the reaction Ru(PhEt)(chd)* → Ru(chd)* + PhEt* on Ru(0001) precovered with 1.3 PhEt per nm², 1.59 nm² cell, PhEt: ethylbenzene, chd: 1,3-cyclohexadiene; rev-vdW-DF2 (remark: this method missed its lab check on clean surfaces' barriers; the saddle is mainly another motion than the bond's breaking); activation energy (Ea) relative to the adsorbed reactant state: 1.06 eV
decomposition of adsorbed CH2C(O)CHCHCHCHCH to adsorbed CH2C(O)CHCHCH and adsorbed C2H2 on the Mo(110) surface; RPBE//rev-vdW-DF2; activation energy (Ea) relative to the adsorbed reactant state: 0.88 eV
gaseous TaCl4(O2CH), name: tetrachloro(formato)tantalum; binary-encounter-Bethe (BEB) theory on Hartree-Fock orbitals with an ωB97M-V threshold (remark: not checked against measurements; Hartree-Fock's electronic state may differ from DFT's); total EI cross section (12 eV): 0.0700 Å²; total EI cross section (15 eV): 1.35 Å²; total EI cross section (20 eV): 5.57 Å²; total EI cross section (30 eV): 11.8 Å²; total EI cross section (50 eV): 17.4 Å²; total EI cross section (70 eV): 18.8 Å²
the gas-phase dissociative electron attachment e⁻ + dioxane → C4H7O2⁻ (SMILES [CH]1COCCO1) + H, parent molecule: 1,4-dioxane; r2SCAN-D4//ωB97X-D3(BJ) (remark: not checked against measurements); minimum energy thermochemically required for the reaction at 0 K: 3.67 eV
amorphous InGaZnO4, O atom (neighbours Ga at 1.86 Å (which has 4 O), Zn at 1.91 Å (4 O), Zn at 2.10 Å (5 O), Ga at 2.29 Å (5 O); 2.37 Å from the defect) at an O vacancy (charge +2; the missing O was bonded to 2 In, 1 Ga and 1 Zn; nearest metals Ga at 2.2 Å, Zn at 2.4 Å, In at 2.4 Å, In at 3.0 Å and Zn at 3.4 Å); r2SCAN ΔSCF (remark: not checked against measurements; a learned potential made the glass; without the cell's charged background, about 0.2 eV higher per unit of positive charge); O 1s binding energy relative to the average for oxygen in the defect-free film: 0.27 eV
amorphous InGaZnO_x (In/Ga/Zn molar ratio 4/2/3), O atom (neighbours In at 2.10 Å (which has 6 O), In at 2.12 Å (6 O), In at 2.13 Å (6 O)), quenched, defect-free, sample ID 1, 1 eV broadening applied, energy calibrant: measured ZnO peak; r2SCAN with a full core hole (remark: such values missed their lab check; a learned potential made the glass); E_onset (O K-edge, σ = 0.25 Mb): 531.48 eV; intensity-weighted mean energy of the O K-edge absorption (528–548 eV): 538.05 eV; E_peak (O K-edge XAS, peak 1 of 2): 533.0 eV; O K-edge XAS peak position (peak 2 of 2): 538.4 eV
Li-P co-doped wurtzite AlN with 12.5% Li and 12.5% P on the cation sites, cell and ions relaxed to zero stress, single Al36Li6P6N48 SQS cell; PBEsol; static dielectric constant perpendicular to c at fixed strain: 10.10; static relative permittivity εr along c at constant strain: 12.07
bare W(110), reaction [C7H7N]H* + HfCl4 → [C7H7N]HfCl3* + HCl at a full inhibitor layer of p-toluidine (bound by toluidine → C7H8N* + ½ H2; 2.0 per nm²), 1.48 nm² cell; optB88-vdW//r2SCAN+rVV10 (remark: not checked against measurements); transition-state energy referenced to the reactants at infinite separation: 0.43 eV; activation barrier from the adsorbed state: 1.74 eV; reaction energy to the adsorbed products, relative to the separated reactants: 0.30 eV; ΔEr for non-interacting reactants going to non-interacting products: 0.65 eV
SiO2(101) (α-cristobalite, single SiOH: 4.9 nm⁻²), adsorbed product of the step In-O-H* + Hf(NMe2)4 → In-O-Hf(NMe2)3* + HNMe2 (earlier: InMe3 binds at O-H and loses Me as CH4, then H2O replaces the grafted group's Me with OH, releasing CH4 (twice)), surface concentration Γ = 0.61 nm⁻²; r2SCAN on r2SCAN+rVV10 geometries (remark: the product may have lower forms); E_vac(with adsorbate) − E_vac(without adsorbate): -1.08 eV
Zn_Sn in free-standing monolayer 1T-SnSe2; rev-vdW-DF2 (remark: a shallow level, mostly set by the cell's size; depends on the cell's size; the same atoms are lower as another defect; such values missed their lab check); charge-state transition level (2+/+) referenced to the VBM: -0.16 eV; charge-state transition level (2+/+) under the CBM: 0.87 eV; CTL (+2/+1) w.r.t. vacuum: -6.33 eV
amorphous InGaZnO_x (In/Ga/Zn molar ratio 3/1/2), O atom (neighbours Ga at 1.88 Å (which has 4 O), In at 2.20 Å (5 O), In at 2.25 Å (6 O), In at 2.33 Å (5 O); 2.71 Å from the defect) at an O vacancy holding one H (charge +1; as H on metal; the missing O was bonded to 3 In; nearest metals In at 2.0 Å, In at 2.0 Å, In at 2.2 Å, Ga at 3.5 Å and Zn at 3.7 Å); HSE06 ΔSCF on r2SCAN geometries (remark: not checked against measurements; a learned potential made the glass; without the cell's charged background, about 0.2 eV higher per unit of positive charge); O 1s binding energy relative to the average for oxygen in the defect-free film: 0.75 eV
the gas-phase ion-pair formation e⁻ + OsOF2 → OsF2⁺ + O⁻ + e⁻; CCSD(T)//ωB97X-D3(BJ) (remark: not checked against measurements; some of this molecule's thresholds have a large triples correction); minimum energy thermochemically required for the reaction at 0 K: 14.04 eV